Simulation summary

## tetragonal Cd2Sr2SbAsF2 (P4mm)
r2SCAN+rVV10 results
shear modulus: 28 GPa
Young's modulus E: 70 GPa

## trigonal Nb2YK2CsO8 (P-3m1)
r2SCAN results
shear modulus: 28 GPa
Young's modulus E: 70 GPa

## hexagonal AlW2Sc5B8C2 (P-6m2)
r2SCAN+rVV10 results
shear modulus: 166 GPa
Young's modulus E: 393 GPa

## trigonal Ta6C2N (P-31m)
r2SCAN results
shear modulus: 161 GPa
Young's modulus E: 407 GPa

## cubic ZnSc3O (Pm-3m)
r2SCAN results
shear modulus: 83 GPa
Young's modulus E: 199 GPa

## TiTa2C2 (R-3m)
r2SCAN results
shear modulus: 174 GPa
Young's modulus E: 427 GPa

## CrB-type AlHf (Cmcm)
r2SCAN results
shear modulus: 81 GPa
Young's modulus E: 201 GPa

## rhombohedral Sn4In3O12 (R3)
r2SCAN results
shear modulus: 60 GPa
Young's modulus E: 162 GPa